First-principles data

## Mg_Mo in MoSi₂(110) (tetragonal, Mo/Si termination, site depth 4.6 Å)
rev-vdW-DF2 results
height of Mg above the clean surface's top atoms: -4.47 Å
displacement of Mg from the lattice site: 0.09 Å
distance from Mg to the nearest Si: 2.67 Å
distance from Mg to the nearest Mo: 3.14 Å
Bader charge of Mg: 1.53 e
largest displacement of a host atom: 0.16 Å